With HSE06, we obtain for monoclinic Hg$_4$Si$_3$GeS$_4$ (Cm) (remark: doubtful: it includes the strain energy of another functional's geometry) an energy relative to the composition-weighted average of HgGeS and HgSiS in their Pmn21 forms of 2.656 meV/atom.